We ran transition-state theory on r2SCAN+rVV10 (no better than guessing on published processes) on the initial uptake of tricarbonyl(trimethylenemethane)ruthenium after the inhibitor pyridine (100 Pa; a full layer wherever it stays) on clean molybdenum (110) versus OH-terminated amorphous SiO$_{2}$ (4.1 OH/nm²) (precursor at 10 Pa) (remark: this method missed its lab check on sticking probabilities; first steps on ideal surfaces, not a film's selectivity; one patch of a glass that a learned potential made; the reference surface relaxed to a lower form; the slab has a lower form; this approach missed its lab check on selectivity; uptake on Mo(110) may be too high) and found that its log10 of the uptake rate on Mo(110) over that on SiO2 (150 °C) is -19.2.